We ran r2SCAN on Fe_Ge in chalcopyrite cadmium germanium diphosphide [I-42d, #122] (1/8 substitution) and found that its substitution energy is 1.34 eV. We ran HSE06 on tetragonal Cd4SeTe3 [P-4m2, #115] and found that its calculated widest gap near the Fermi level is 1.488 eV and its calculated gap between filled and empty levels is 1.488 eV. When hexagonal AlC2Cr4Ge [P-6m2, #187] is calculated with PBEsol+DMFT, the largest lasting moment of a d shell in the paramagnet is 0.421 μB, the largest instantaneous moment of a d shell is 1.953 μB and the mass enhancement of the quasiparticles is 1.395. We ran r2SCAN on tetragonal Ca5Mg4Y [P4/mmm, #123] and found that its density of states within about 0.2 eV of the Fermi level is 1.031 states/eV per atom. We ran r2SCAN+D4 on S_N (site 2 of 5) in monoclinic CsN9Sr [C2/c, #15] (1/36 substitution) (remark: doubtful: it includes the strain energy of another functional's geometry) and found that its substitution energy is 0.82 eV. When rhombohedral PdPt2Sb2 [R-3m, #166] is calculated with r2SCAN+SOC, the density of states within about 0.4 eV of the Fermi level is 0.379 states/eV per atom. When the (001) surface of RhTaO4 [P2/c] (5.1 Å film) is calculated with HSE12s, the ionization potential is 7.17 eV. When Al_Mg in orthorhombic MgO8Si2Zn3 [Imm2, #44] (1/4 substitution) is calculated with LDA (remark: doubtful: it includes the strain energy of another functional's geometry), the substitution energy is 1.52 eV. When a tetragonal MnSi2VY(100) slab [I-4m2, #119] (7.6 Å slab) is calculated with PBEsol (remark: doubtful), the density of states within about 0.2 eV of the Fermi level is 0.751 states/eV per atom, the spin polarisation near the Fermi level is -12.05 % and the largest spin moment on one atom is 1.925 μB. When the (001) surface of Nb4Ru5Ir [P-1] (12.2 Å film) is calculated with r2SCAN-L, the density of states within about 0.2 eV of the Fermi level is 0.850 states/eV per atom. When a monoclinic Cs2HPbSb(010) slab [P2_1/m, #11] (13.9 Å slab) is calculated with r2SCAN+rVV10, the electron affinity is 2.62 eV. We ran optB86b-vdW on neutral V_Ir (12-fold site) in hexagonal CrIr2 [P-62m, #189] (27-site supercell, μ_Cr at the Cr-rich limit) (remark: doubtful: it includes the strain energy of another functional's geometry) and found that its defect formation energy is 2.03 eV. When triclinic Ba3Cs2Cu2S10Sb2 [P-1, #2] is calculated with DD-r2SCANH, the calculated widest gap near the Fermi level is 3.163 eV and the calculated gap between filled and empty levels is 3.163 eV. When cubic AgAuGaSc [F-43m, #216] is calculated with LDA (remark: doubtful: it includes the strain energy of another functional's geometry), the energy of formation is -0.51 eV per atom. We ran HSE06 on Pd3AsSe [C2/m] (remark: doubtful: it includes the strain energy of another functional's geometry) and found that its energy of formation is -0.37 eV per atom. We ran r2SCAN on tetragonal CuF5Fr2 [P4/mmm, #123] and found that its lattice constant a is 6.697 Å and its lattice constant c is 4.020 Å.